Simulation summary

Within DFT (PBEsol), Y2Si2Se7 (C2/m, No. 12) is found to have a shear sound speed (polycrystalline) of 1.977 km s⁻¹ and an elastic Debye temperature θ_D of 218.6 K.
Within PET-OMat-S (machine-learned potential), BaAgIBr2 (C2/m) is found to have a shear sound speed (polycrystalline) of 1.223 km s⁻¹ and an elastic Debye temperature θ_D of 121.7 K.
Ca2CN2I2 (C2/m) was studied in vdW-DF-C09, where its shear sound speed (polycrystalline) equals 1.727 km s⁻¹ and its elastic Debye temperature θ_D equals 198.1 K.
Within DFT (r2SCAN), Cd3ZnSeTe3 (Cm) is found to have a shear sound speed (polycrystalline) of 1.708 km s⁻¹ and an elastic Debye temperature θ_D of 180.0 K.